formula; case; method; remark; result
the gas-phase reaction AlH2(NiPr2) → AlH2(NHiPr) + propene; -; PBE0-D3(BJ); not checked against measurements; "H_TS − H_reactants at 298 K, single step 280.3 kJ/mol; activation entropy ΔS‡ at T = 298 K and p = 1 bar for a single step 3 J/(mol K)"
gas-phase reaction Al(CH2CHCH2)(CH3)2 → Al(CH3) + CH3CH2CHCH2; -; ωB97M(2)//PBE0-D3(BJ); the same calculation in ωB97M-V missed its lab check on main-group barriers; transition-state enthalpy relative to reactants at 298 K, one step 249.6 kJ/mol
gas-phase reaction Si(nPr)Cl3 + HF → Si(nPr)FCl2 + HCl; -; ωB97M-V//PBE0-D3(BJ); "not checked against measurements; the barrier from the reactants' complex may be much higher"; "single-step enthalpy of the transition state relative to separated reactants at 298 K 112.1 kJ/mol; apparent Gibbs free energy barrier of the single step at 298 K and 1 bar, relative to infinitely separated reactants 156 kJ/mol; apparent Gibbs free energy barrier of the single step at 500 K and 1 bar, relative to infinitely separated reactants 186 kJ/mol; apparent Gibbs free energy barrier of the single step at 700 K and 1 bar, relative to infinitely separated reactants 216 kJ/mol"
gas-phase reaction Sb(NEtMe)3 + H2O → Sb(NEtMe)2(OH) + HNEtMe; -; PBE0-D3(BJ); "not checked against measurements; the barrier from the reactants' complex may be much higher"; "single-step enthalpy of the transition state relative to separated reactants at 298 K 16.6 kJ/mol; Eyring activation entropy of one step at 298 K and 1 bar, with separated reactants as reference -157 J/(mol K)"
gas-phase reaction Al(dmap)(CH3)2 → Al(CH3N(CH3)CHCH(CH3)O)(CH3) + CH4; dmap: 1-dimethylamino-2-propoxide; CCSD(T)//PBE0-D3(BJ); the same calculation in ωB97M-V missed its lab check on main-group barriers; transition-state enthalpy relative to reactants at 298 K, one step 265.3 kJ/mol
gas-phase reaction WF6 + NH3 → WF5(NH2) + HF; -; r²SCAN-D4//PBE0-D3(BJ); "not checked against measurements; the barrier from the reactants' complex may be much higher"; single-step enthalpy of the transition state relative to separated reactants at 298 K 84.1 kJ/mol
gas-phase reaction Y(iPr-fmd)3 + H2O → Y(OH)(iPr-fmd)2 + HiPr-fmd; iPr-fmd: N,N'-diisopropylformamidinato; PBE0-D3(BJ)//ωB97M-V; "not checked against measurements; the saddle lies below the separated products; the reactants first form a complex; the barrier from the reactants' complex may be much higher"; single-step enthalpy of the transition state relative to separated reactants at 298 K -43.8 kJ/mol
bimolecular gas-phase exchange SiCl(CH3)3 + Al(CH3)3 → Si(CH3)4 + Al(CH3)2Cl; -; PW6B95-D3(BJ)//ωB97X-D3(BJ); not checked against measurements; enthalpy barrier at 298 K with respect to the free reactants on the singlet potential energy surface 80.8 kJ/mol
homogeneous gas-phase protolytic reaction between MoF6 and HI producing MoF5I and HF; -; CCSD(T)//ωB97X-D3(BJ); "the same calculation in ωB97M-V missed its lab check on activation energies; its basis overbinds saddles with such heavy atoms, so the barrier is probably too low"; enthalpy barrier at 298 K with respect to the free reactants on the singlet potential energy surface 104.6 kJ/mol
the gas-phase reaction SiH2(NEt2)2 + H2O → SiH(NEt2)2(OH) + H2; -; ωB97M(2)//PBE0-D3(BJ); "not checked against measurements; the barrier from the reactants' complex may be much higher"; single-step enthalpy of the transition state relative to separated reactants at 298 K 120.1 kJ/mol
formation of Rh(C2H5)ClI(CO) from RhCl(CO) and CH3CH2I by gas-phase oxidative addition; -; CCSD(T)//ωB97X-D3(BJ); "the same calculation in ωB97M-V missed its lab check on activation energies; backside and radical paths weren't searched; its basis overbinds saddles with such heavy atoms, so the barrier is probably too low"; activation enthalpy at 298 K relative to the separated reactants on the triplet surface 18.7 kJ/mol
the gas-phase reaction ZnH(NEt2) → Zn + HNEt2; -; ωB97M-V//PBE0-D3(BJ); "not checked against measurements; spin-contaminated"; "H_TS − H_reactants at 298 K, single step 265.6 kJ/mol; G_TS − G_reactants at 298 K and 1 bar, single step 264 kJ/mol; G_TS − G_reactants at 500 K and 1 bar, single step 264 kJ/mol; G_TS − G_reactants at 700 K and 1 bar, single step 263 kJ/mol"